| compound | symmetry | case | functional | remark | result |
|---|---|---|---|---|---|
| H₆SeSBr₂ | R3m, #160 | (0001) biaxial strain, ε = +1% | r²SCAN+D3(BJ) | doubtful: it relaxed to a cell whose proportions differ from the given one's by over 8% | hole eff. mass (directional harmonic avg.) 0.862 m₀; strain energy per atom 0.306 meV per atom; average of the two in-plane principal stresses (tension taken as positive) 0.348 GPa |
| CdTa₂O₆ | C2/m, #12 | - | vdW-DF-C09 | - | hole eff. mass (directional harmonic avg.) 1.125 m₀ |
| SrAuO2 | C2/m | -1% uniaxial strain along [010] | MS-B86bl | doubtful | hole eff. mass (directional harmonic avg.) 1.524 m₀ |
| Ba₃Y₂MoO₉ | P3̄m1, #164 | - | revTPSS | - | hole eff. mass (directional harmonic avg.) 1.228 m₀ |
| GeO₂ | P2₁/c, #14 | - | optB86b-vdW | doubtful | hole eff. mass (directional harmonic avg.) 7.049 m₀ |
| C₄H₄I₂CdN₂ | C2/c, #15 | - | rVV10 | - | hole eff. mass (directional harmonic avg.) 0.635 m₀; Voigt–Reuss–Hill shear modulus 6.39 GPa; Young's modulus E in the Hill approximation 16.99 GPa; ν_VRH 0.329 |
| Sr₂Ag₂SeTeF₂ | Cm, #8 | - | PBEsol | - | hole eff. mass (directional harmonic avg.) 0.463 m₀; Voigt–Reuss–Hill shear modulus 24.81 GPa; Young's modulus E in the Hill approximation 64.92 GPa; highest Γ-point phonon frequency of the simulation cell 294.0 cm-1; relative energy vs. P4mm ordering 3.140 meV per atom; ν_VRH 0.308 |
| Li3GaN2 | Ia-3 | -3% biaxial strain in the (110) plane | r²SCAN | - | hole eff. mass (directional harmonic avg.) 0.746 m₀; strain energy per atom 14.40 meV per atom; average of the two in-plane principal stresses (tension taken as positive) -8.927 GPa |
| C₂H₈ClN₅O | P1̄, #2 | - | r²SCAN+D4 | - | hole eff. mass (directional harmonic avg.) 3.854 m₀ |
| Rh₄BiP₃S₄ | P1, #1 | ordered, space group P1, 42% unlike pairs | LAK | - | hole eff. mass (directional harmonic avg.) 0.533 m₀ |
| Na₂Bi₂O₂SSe | P4mm, #99 | - | LDA | - | hole eff. mass (directional harmonic avg.) 0.737 m₀ |
| GaSbO₄ | Pnc2, #30 | - | AM05 | doubtful | hole eff. mass (directional harmonic avg.) 2.655 m₀ |
| Y₃TaO₇ | Cmcm, #63 | - | PBEsol | - | hole eff. mass (directional harmonic avg.) 1.735 m₀ |
| C4H12Br4FeAs | F-43m | at 1 GPa | HSE06+D3 | - | hole eff. mass (directional harmonic avg.) 1.012 m₀; largest on-site spin moment 3.939 Bohr magnetons |
| epsilon-In₂S₃ | - | +5.4% shear, axes [112̄0] and [11̄00] | GLLB-SC | - | hole eff. mass (directional harmonic avg.) 0.700 m₀ |
| SrPdS | I4₁md, #109 | - | r²SCAN | doubtful | hole eff. mass (directional harmonic avg.) 0.614 m₀ |
| ordered AlAs₀.₈Sb₀.₂ | Imm2, #44 | - | r²SCAN | - | hole eff. mass (directional harmonic avg.) 0.340 m₀ |
| BaPbMnO4 | Fmm2 | on the lattice of BaCaMnO4 | r²SCAN | - | hole eff. mass (directional harmonic avg.) 0.774 m₀; largest on-site spin moment 2.690 Bohr magnetons |
| LiTiRhSn | F4̄3m, #216 | - | LDA | doubtful | hole eff. mass (directional harmonic avg.) 1.087 m₀ |
| C₄H₉PO₄S | Pc, #7 | - | r²SCAN+D3(BJ) | - | hole eff. mass (directional harmonic avg.) 1.753 m₀ |
| ordered In₀.₂₅Al₀.₇₅Sb₀.₂₅As₀.₇₅ | P3m1, #156 | - | LDA | doubtful: the gap is so narrow that the bands may be inverted | hole eff. mass (directional harmonic avg.) 0.129 m₀ |
| ordered Ba₀.₅Sr₀.₅Sc₂O₄ | P1, #1 | - | LDA | doubtful | hole eff. mass (directional harmonic avg.) 3.572 m₀ |
| ScAl₂CNO | R3̄m, #166 | - | TASK | - | hole eff. mass (directional harmonic avg.) 0.436 m₀ |
| ordered Sr₀.₅Ca₀.₅Sb₂O₄ | Cm, #8 | - | r²SCAN+D3(BJ) | - | hole eff. mass (directional harmonic avg.) 1.545 m₀; median energy of optical transitions 7.074 eV |
| Pb3Sn2MgS6 | C2/m | - | r²SCAN | - | hole eff. mass (directional harmonic avg.) 0.137 m₀; Voigt–Reuss–Hill shear modulus 19.92 GPa; Young's modulus E in the Hill approximation 52.01 GPa; ν_VRH 0.306; longitudinal acoustic velocity (polycrystalline average) 3.441 km s⁻¹ |
| Pb2Cd2SnSe5 | P-1 | at 1 GPa | SG4 | - | hole eff. mass (directional harmonic avg.) 0.347 m₀ |
| ordered Cs₀.₅Rb₀.₅PbBr₃ | P4/mmm, #123 | - | revTPSS | - | hole eff. mass (directional harmonic avg.) 0.171 m₀ |
| C₅H₄N₂O₃Se₂ | P1̄, #2 | - | rVV10 | doubtful | hole eff. mass (directional harmonic avg.) 2.386 m₀ |
| anorpiment (As₂S₃) | P1̄, #2 | under an applied pressure of 0.5 GPa | rev-vdW-DF2 | - | hole eff. mass (directional harmonic avg.) 1.186 m₀; median energy of optical transitions 4.395 eV |
| PbHg₂ZnTe₄ | R3m, #160 | - | SOGGA | - | hole eff. mass (directional harmonic avg.) 0.166 m₀ |
| AcLaTl₂Te₃Se | C2/m, #12 | (001) biaxial strain, ε = -0.5% | PBEsol | - | hole eff. mass (directional harmonic avg.) 0.267 m₀; strain energy per atom 0.259 meV per atom; average of the two in-plane principal stresses (tension taken as positive) -0.232 GPa |
| La2GeBr2 | P-3m1 | - | rev-vdW-DF2 | doubtful | hole eff. mass (directional harmonic avg.) 0.889 m₀ |